We ran Stillinger-Weber (force field) on Cd6S5Te (P3m1) and found that its V/N is 26.2 Å³/atom.
We ran PBE+D3(BJ) on monoclinic W₃SnS₆Se₂ (No. 6) (under biaxial strain of +3% in the (001) plane) and found that its average DOS within approximately ±0.4 eV of the Fermi level is 0.186 states/eV per atom, its elastic strain energy is 22.10 meV atom⁻¹ and its average in-plane stress (tensile positive) is 5.898 GPa.
We ran PBE+D3(BJ) on monoclinic tungsten molybdenum sulfide WMo₂S₆ (No. 8) (under biaxial strain of +3% in the (001) plane, other dimensions fixed) (remark: doubtful) and found that its electron effective mass is 0.55 m_0.
When hexagonal Na₈InHg₃Pb₄ intermetallic (No. 187) (under biaxial strain of +3% in the (0001) plane, other dimensions fixed) is calculated with PBEsol+D3(BJ) (remark: doubtful: it includes the strain energy of another functional's geometry), the elastic strain energy is 42.26 meV atom⁻¹.
We ran r²SCAN on orthorhombic cobalt germanide CoGe₂ (No. 64) and found that its V/N is 14.1 Å³/atom.
When rhombohedral tantalum niobium carbide TaNbC₂ (No. 166) (under biaxial strain of +3.6% in the (0001) plane) is calculated with GGA-PBEsol, the out-of-plane strain normal to (0001) is -2.629 %.
When hexagonal potassium sodium cobalt oxide K₃Na₃CoO₄ (No. 186) is calculated with PBE+U, the V/N is 16.8 Å³/atom.
When rhombohedral magnesium zinc oxide MgZnO₂ (No. 166) (uniaxial strain ε = -1% along [0001]) is calculated with GGA-PBEsol (remark: without LO-TO splitting), the highest phonon wavenumber at q = 0 (without LO–TO splitting) is 538 1/cm.